When a neutral vacancy on the Ag sublattice (next to 7 Ag, 2 Au and 3 Pd) in PdAuAg4 in C2/m (36-atom host supercell, chemical potentials taken from the elemental phases) is calculated with r2SCAN+rVV10+SOC (remark: doubtful: it includes the strain energy of another functional's geometry), the formation energy E_f is 1.20 eV.

When a slab cut parallel to the (100) plane of Rb2CdF2Cl2 (film thickness ~9 Å, plane indexed on the ordered lattice, Cu replacing the outermost Cd atoms) is calculated with PBEsol (remark: doubtful), the work function is 5.26 eV.

When the LiTl2GaF6(11-20) surface in P-3m1 (film thickness 11.7 Å) is calculated with PBEsol, the calculated bandgap energy is 4.72 eV.

We ran PBEsol on Co5RhNi5 in P1 and found that its mass density is 9.701 g/cm^3, its mean nearest-neighbour (NN) spacing is 2.435 Å, its unit-cell parameter a is 4.288 Å, its lattice parameter b is 5.543 Å, its c-axis lattice parameter is 5.555 Å and its average bond length from Rh to its 12 closest atoms is 2.504 Å.

When Ag at the Ni position (next to 3 Ge, 3 Ni, 1 Pt and 3 Si) in Pt3Ni5Ge3Si5 in Cm (1 out of 10) is calculated with MACE-MPA-0 (machine-learned potential), the substitutional energy is 2.23 eV.

When the ScGaAl(001) surface in Pnma (film thickness 7.9 Å) is calculated with HSE06, the density of states within about 0.2 eV of the Fermi energy is 0.359 states/eV per atom.

We ran EAM (force field) on Pt2Pd7 in P-31m and found that its volume per atom is 14.6 A^3/atom.

When Sn3Se4 in C2/m is calculated with r2SCAN+D3(BJ)-ATM, the density of states within about 0.2 eV of the Fermi energy is 0.369 states/eV per atom.

We ran r²SCAN on Pt at the Pd position in SrPdBi2O6 in R3 (1 out of 4) and found that its unit-cell parameter a is 5.924 Å and its mean dopant–neighbour distance over the 6 closest atoms is 2.038 Å.

We ran HSE06 on the Sr2Pt2Al3(001) surface in C2/m (film thickness 12.9 Å) (remark: doubtful) and found that its density of states within about 0.2 eV of the Fermi energy is 0.275 states/eV per atom.

When MnFeSi in P-62m is calculated with PET-OMat-S (machine-learned potential), the lowest zone-center optical phonon frequency (negative if imaginary) is 143.8 cm⁻¹.

When the (001) surface of orthorhombic CaZrO3 in Pnma (11.1 Å film) is calculated with r²SCAN, the EA is 1.71 eV.